Computed values

Task: estimate the r²SCAN + T-matrix and Boltzmann transport result for Hf replacing In in indium monoarsenide (N_defect = 1e20 cm^-3, charge state +1, free-carrier scattering omitted) (remark: this method missed its lab check on dopants that give free carriers; the defect's scattering is probably a little low; the host's gap nearly or wholly closes in this functional).
Answer: suppression of the phonon thermal conductivity at 300 K 33 % and added lattice thermal resistivity Δ(1/κL) at 300 K 21 m K/kW

Task: estimate the PBEsol + Boltzmann transport result for CaNi2Si2 (space group I4/mmm) (remark: the same calculation in r2SCAN missed its lab check).
Answer: electron mean free path λ along a at 295 K, from the ρλ product and the phonon-limited resistivity 6.73 nm, λc at 295 K, electron mean free path from (ρλ)_c/ρph,c 9.68 nm, λe along a (current-weighted, T = 295 K) 7.45 nm and current-weighted electron mean free path along the c axis at 295 K 10.2 nm

Q: What does r²SCAN on r²SCAN+rVV10 geometries give for vanadium-doped 2H-MoS₂ (P63/mmc) at a doping level of 7.7×10²⁰ atoms/cm³ (4.17% Mo-site substitution) (periodically doped bulk layered solid, neutral dopants, cell held at the pristine r2SCAN+rVV10 size and shape, no spin-orbit interaction) (remark: not checked against measurements)?
A: The εv − εF is 0.351 eV and the E_CBM − EF is 1.335 eV.

Task: estimate the rev-vdW-DF2 result for the Ti(CH₃C(CH₃)O) fragment adsorbed on the (100) surface of TiN terminated by both nitrogen and titanium.
Answer: shortest Ti–N bond length between adsorbate and surface 1.93 Å, minimum Ti-Ti bond length between adsorbate and surface 2.83 Å, shortest O–Ti bond length between adsorbate and surface 2.06 Å, intramolecular Ti–C bond length of the adsorbed species 2.12 Å, largest C-C bond length inside the adsorbate 1.52 Å and intramolecular Ti–O bond length of the adsorbed species 1.90 Å

Task: estimate the r²SCAN + a Boltzmann size-effect model result for Mo2CoB2 (space group Immm) ((001) top surface, current along [100], single crystal with fully diffuse surfaces) (remark: not checked against measurements; its bulk resistivity comes from a calculation that missed its lab check).
Answer: resistivity of a 5 nm wide square wire at 295 K 40.1 micro-ohm cm, resistivity of a 10 nm wide square wire at 295 K 29.9 micro-ohm cm and resistivity of a 20 nm wide square wire at 295 K 25.0 micro-ohm cm

Q: What does LAK on r²SCAN geometries give for an O atom (bonded to 2 In and 1 Zn; 2.81 Å from the defect) at interstitial H (charge +1; as a hydroxyl; nearest metals Ga at 2.3 Å, Ga at 2.7 Å, Zn at 2.7 Å, In at 2.8 Å and Zn at 3.0 Å) in amorphous InGaZnO4 (cooled at 270 K/ps) (remark: such values missed their lab check; a learned potential made the glass)?
A: The ¹⁷O quadrupolar coupling constant C_Q is 4.52 MHz.

Task: estimate the ωB97X-D3(BJ) result for the product complex of the gas-phase reaction Al(CH3CH(CH3)O)(CH3)2 + SiCl(OSiH3)3 → Al(CH3)2Cl + Si(OSiH3)3(OCH(CH3)2) (singlet; second reactant: a molecular model of a chloride; surface modeled: silica).
Answer: d(Si–O) for the bond formed by the reaction 1.68 Å and Mayer bond order of the Si–O bond formed in the reaction 0.94

Task: estimate the rev-vdW-DF2 result for SiClCH₂CHCH₂* → CH₂CHCH₂* + SiCl* on Si-terminated RhSi(011) (MnP-type, b < a < c) (remark: this method missed its lab check).
Answer: activation energy (Ea) relative to the adsorbed reactant state 0.72 eV

Q: What does HSE06 on r²SCAN geometries give for a Ga atom (bonded to 4 O; 3.91 Å from the defect) at an O vacancy (charge +2; the missing O was bonded to 1 In, 1 Ga and 1 Zn; nearest metals Ga at 1.9 Å, In at 2.1 Å, Zn at 2.3 Å, Zn at 3.2 Å and Zn at 3.3 Å) in amorphous 1:1:4 indium-gallium-zinc oxide (remark: such values missed their lab check; a learned potential made the glass; includes a lasting rearrangement of the glass)?
A: The ⁷¹Ga NMR quadrupolar coupling parameter C_Q is -10.4 MHz.

Q: What does ωB97M-V/C-PCM//B3LYP-D4 give for the aqueous cleavage of the Si-O bond of Si(OH)2(O⁻)-OSiH3 (a cluster model of SiO2 in an alkali) by HF (3 additional explicit H₂O, etchant at 1 mol L⁻¹, associative reaction path) (remark: this method missed its lab check)?
A: The reactant-complex free energy at 25 °C, referenced to the free reactants is -66.1 kJ/mol, the ΔG of TS1 for Si-F bond formation at 25 °C with respect to the separate reactants is -40.7 kJ/mol, the ΔG of the adduct intermediate with respect to the separate reactants at 25 °C is -54.2 kJ/mol, the G(TS2) − G(separated reactants) for the Si–O bond-breaking step at 25 °C is -17.7 kJ/mol and the Gibbs energy ΔG of the post-reactive complex relative to the reactants at infinite separation (25 °C) is -54.6 kJ/mol.

Q: What does r²SCAN+rVV10 give for a ferroelectric o-phase (Pca21) Hf₀.₅Zr₀.₅O₂ (001) layer between two grounded Rh (110) contacts (8 cation planes thick, ordered alloy, fcc Rh strained to fit the film, abrupt single-domain model, polarization counted from cubic fluorite, polarized from bottom to top, with one O vacancy in the outermost layer at the top interface, one per 79 Å², neutral cell, planes counted from the interface that the polarization points away from) (remark: not checked against measurements)?
A: The change in band position relative to the Fermi level in cation plane 1 on introducing the defect is -0.07 eV, the change in band position relative to the Fermi level in cation plane 2 on introducing the defect is -0.10 eV, the change in band position relative to the Fermi level in cation plane 3 on introducing the defect is -0.15 eV, the change in band position relative to the Fermi level in cation plane 4 on introducing the defect is -0.20 eV, the change in band position relative to the Fermi level in cation plane 5 on introducing the defect is -0.24 eV and the change in band position relative to the Fermi level in cation plane 6 on introducing the defect is -0.28 eV.

Task: estimate the GGA-PBEsol result for wurtzite AlN with 8.33% B on the cation sublattice ((0001) film, εxx = εyy = +1%, single SQS cell (Al₄₄B₄N₄₈)) (remark: not checked against measurements).
Answer: cell length a 3.100 Å and lattice constant c 4.884 Å